Calculated properties

Within revTPSS, Hf3Zr3C4N2 in No. 150 is found to have a DOS within ~0.4 eV of E_F of 0.299 states/eV per atom.
Within WC, a (001)-oriented slab of MgO (approx. thickness 10 Å, Cu instead of the outermost Mg) is found to have a DOS within ~0.2 eV of E_F of 0.488 states/eV per atom.
A (101) film of PdPt (about 11 Å thick ({111} on the underlying cubic axes), with Rh for the outermost Pd) was studied in DFT (PBE), where its DOS within ~0.2 eV of E_F equals 1.929 states/eV per atom, its DOS spin polarization near E_F equals -11.09 % and its largest local magnetic moment (spin contribution) equals 0.746 μB.
Within LDA+U, the (100) surface of ZrTiO4 in Pmma (3.9 Å film) is found to have an ionization potential of 7.29 eV.
Within DFT (PBE), the (100) surface of In2GaNAs2 in Imm2 (7.8 Å film) is found to have an average nearest-neighbour interatomic distance of 2.204 Å, a vertical distance between the film's topmost and bottommost nuclei of 6.771 Å and a closest atom–atom distance of 1.913 Å.
A (10-10) slab of Co2Cu in No. 164 (6.4 Å thick layer) was studied in DFT (PBEsol), where its net magnetization equals 1.15 μB/atom.
Al6As4SbP in No. 8 was studied in DFT-LDA (remark: doubtful: it includes the strain energy of another functional's geometry), where its enthalpy of formation equals -0.43 eV atom⁻¹.
Within LAK, K3Mo2O7I in No. 194 (remark: doubtful: it includes the strain energy of another functional's geometry) is found to have an enthalpy of formation of -2.28 eV atom⁻¹.
Ru incorporated on the Fe sublattice (next to 8 Fe and 4 Pt) in Fe6PtPd in No. 123 (4.17% Ru-doped) was studied in DFT (PBE), where its DOS within ~0.4 eV of E_F equals 1.050 states/eV per atom, its DOS spin polarization near E_F equals -45.57 %, its net spin magnetic moment per cell equals 64.3 μB and its largest local magnetic moment (spin contribution) equals 2.798 μB.
Within DFT (PBE), a neutral In interstitial in InAlN2 in R3m (28-atom cell, from the pure elements) is found to have an energy of formation of 6.75 eV.
The (110) surface of SiO2 in I-4 (18.8 Å film) was studied in AM05, where its ionization potential equals 8.14 eV. Experimentally, SiO2 (amorphous) has an ionisation energy of 9.4 eV.
Within DFT (r2SCAN), rock salt HfN is found to have a DOS within ~0.4 eV of E_F of 0.282 states/eV per atom.
Within MACE-MPA-0 (machine-learned potential), CdHg3Zn4Se8 in No. 160 is found to have an enthalpy of formation of -0.49 eV atom⁻¹.
The (0001) surface of MoPb2 in P6222 (12.6 Å film) was studied in B3LYP, where its calculated band gap equals 0.00 eV.
Within DFT (PBE), a neutral N interstitial in Ga3AlN3As in P3m1 (48-atom cell) is found to have a DOS within ~0.4 eV of E_F of 0.116 states/eV per atom.
A (11-20) slab of wurtzite InAs (6.4 Å thick layer) was studied in HSEsol (remark: doubtful: the step to a band edge, which was taken from another method's bands, may not hold here), where its E_vac − E_CBM equals 4.05 eV. Measurements on InAs (F-43m) find an electron affinity of 4.9 eV (300 K).